formula & space group & functional & result \\
\hline
TlPu(AsO4)2 & C2/m & r2SCAN shifted to the HSE06 gap & principal refractive index at 589 nm (49° from a) 2.04; n (λ = 589 nm, E at 24° to b) 2.13; refractive index at 589 nm at 39° to the c axis 2.31 \\
Ce$_2$TeS$_2$ & #164 & r2SCAN+rVV10 & enthalpy of formation -2.20 eV/atom \\
Cs$_2$Pu$_2$Cl$_7$ & #65 & r2SCAN+U & mean atoms-in-molecules (AIM) charge on Cs 0.88 e; mean atoms-in-molecules (AIM) charge on Pu 1.86 e; mean atoms-in-molecules (AIM) charge on Cl -0.78 e \\
SbSCl9 & C2/m & r2SCAN+rVV10 shifted to the HSE06 gap & absorption threshold for vertical transitions at α = 1 μm⁻¹ 3.44 eV; calculated absorption onset relative to the band gap 0.49 eV; absorption threshold for vertical transitions at α = 10 μm⁻¹ 3.97 eV; direct absorption coefficient at 589 nm 0.00 per μm; limiting efficiency of a 0.5-micrometre-thick solar cell based on the direct absorption spectrum 1.7 % \\
RhPt$_3$Sn & #63 & r2SCAN & per-atom electron population of the occupied Rh(4d) states 8.4; occupied Rh 4d band center relative to the Fermi level -2.45 eV; per-atom electron population of the occupied Pt(5d) states 9.0; occupied Pt 5d band center relative to the Fermi level -3.51 eV; per-atom electron population of the occupied Sn(5s) states 1.3; occupied Sn 5s band center relative to the Fermi level -8.90 eV \\
C$_{12}$H$_{24}$S$_4$ & #4 & HSE06 & calculated E$_g$ 5.42 eV \\
Cu3ZrSe4 & P-43m & r2SCAN & volume-normalized absorption cross section of a small nanosphere in water (400–700 nm) 1.9 μm²/μm³; volume-normalized absorption cross section of a small nanosphere in water (700–1350 nm) 8.2 μm²/μm³ \\
Y3Al & P63/mmc & r2SCAN & J$_s$ 0.15 T; spin polarization at E$_F$ 33 % \\
CsGdBeTe$_3$ & #63 & r2SCAN+rVV10 & Be–Te nearest-neighbor distance 2.47 Å; Gd–Te nearest-neighbor distance 3.04 Å; Cs–Te nearest-neighbor distance 3.80 Å \\
Ta$_{14}$W & #136 & r2SCAN & per-atom electron population of the occupied Ta(5d) states 4.0; occupied Ta 5d band center relative to the Fermi level -1.88 eV; per-atom electron population of the occupied W(5d) states 5.0; occupied W 5d band center relative to the Fermi level -2.26 eV \\
Ag2F3 & C2/c & r2SCAN & compression modulus 53 GPa \\
Rh$_7$B$_3$ & #186 & r2SCAN & mean atoms-in-molecules (AIM) charge on Rh -0.07 e; mean atoms-in-molecules (AIM) charge on B 0.17 e \\
2H-CrS2 & P63/mmc & r2SCAN+rVV10 shifted to the HSE06 gap & calculated absorption onset relative to the band gap 0.12 eV; absorption threshold for vertical transitions at α = 10 μm⁻¹ 1.17 eV; direct absorption coefficient at 589 nm 8.5 per μm; limiting efficiency of a 0.5-micrometre-thick solar cell based on the direct absorption spectrum 28.6 % \\
K$_3$Na$_3$CdCl$_8$ & #166 & HSE06 & calculated E$_g$ 5.57 eV \\
LiCaMgSiN3 & C2/m & r2SCAN & absolute value of eQV_zz/h at the calcium nucleus 2.77 MHz; frequency of the uppermost Ca NQR line 0.590 MHz; principal EFG component V$_{zz}$ at the Mg site -1.64 ×10²¹ V/m²; η$_Q$(Mg) 0.10; absolute value of eQV_zz/h at the magnesium nucleus 7.90 MHz; frequency of the uppermost Mg NQR line 2.37 MHz \\
SrYPd2In4 & Amm2 & r2SCAN & wavelength at the reflectance minimum 390 nm; reflectance at the local minimum of the reflection spectrum 51 % \\